We ran DFT (LDA) on trigonal SrMgNI (P-3m1, #164) and found that its computed E_gap is 1.01 eV.
We ran DFT-HSE06 on Rb3YCl6 (R-3) and found that its computed E_gap is 6.45 eV.
We ran DFT-HSE06 on tetragonal ordered Ge0.25Si0.75 (P-4m2, #115) (+2.4% [100] uniaxial strain, lateral dimensions fixed) and found that its computed E_gap is 0.96 eV.
When calcite (CaCO3) is calculated with DFT-HSE06, the computed E_gap is 7.10 eV.
We ran DFT-HSE06 on tetragonal Hf2ZrPbO8 (I-4, #82) and found that its computed E_gap is 3.57 eV.
We ran M08-HX on tetragonal Sr3Sc2O5S (P4/mmm, #123) and found that its computed E_gap is 6.90 eV.
We ran DFT-HSE06 on cubic Ba2TiSnO6 (Fm-3m, #225) (1.5 GPa) and found that its computed E_gap is 4.65 eV.
When trigonal ScTlGeF6 (P312, #149) is calculated with CAM-B3LYP, the computed E_gap is 8.49 eV.
We ran evGW@r²SCAN on tetragonal CuInSnTe4 (I-4, #82) and found that its computed E_gap is 1.25 eV.
When tetragonal W2IrNi (P4/mmm, #123) is calculated with AM05, the computed E_gap is 0.00 eV.
When tetragonal TaCo2B2 (I4/mmm, #139) ((110) plane strained biaxially by -2.25%) is calculated with DFT-HSE06, the computed E_gap is 0.00 eV.
When tetragonal Mg3Zr (P4/mmm, #123) is calculated with WC, the computed E_gap is 0.00 eV.
When tetragonal NaCuC2 (P4/mmm, #123) is calculated with DFT-HSE06, the computed E_gap is 2.03 eV.
We ran PBE0-1/3 on BiSbTe3 (P21/m) (remark: doubtful: the k-mesh, or the interpolation on it, may be too coarse) and found that its computed E_gap is 1.33 eV.
We ran HSE06+D3 on BSeF (Amm2) (on the lattice of BSF) and found that its computed E_gap is 2.89 eV.
We ran DFT-HSE06 on monoclinic CuBOSe (Cc, #9) and found that its computed E_gap is 2.21 eV.
When α-TiBr3 is calculated with rVV10, the computed E_gap is 0.00 eV.
When delafossite CuInO2 (R-3m) (+2.4% shear strain between [0001] and [1-100]) is calculated with PBE0, the computed E_gap is 2.46 eV.
When GaS (P63/mmc) is calculated with HSE06+D3(BJ), the computed E_gap is 0.00 eV. In the lab, GaS (β) shows a band gap of 2.5 eV (indirect).
When trigonal InGa3Te2S2 (P3m1, #156) is calculated with HSE06+D3(BJ), the computed E_gap is 0.69 eV.
When orthorhombic ordered Sc0.4Ga0.6N (Imm2, #44) (fixed Sc2Al3N5 cell) is calculated with DFT-PBEsol, the computed E_gap is 2.48 eV.
We ran DFT-HSE06 on rhombohedral TaV2C2 (R-3m, #166) (fixed HfV2C2 cell) and found that its computed E_gap is 0.00 eV.
When CaZnGa3 (I-4m2) is calculated with DFT-HSE06, the computed E_gap is 0.00 eV.
We ran HSE12+SOC on tetragonal Ti3Mo2 (I4/mmm, #139) and found that its computed E_gap is 0.00 eV.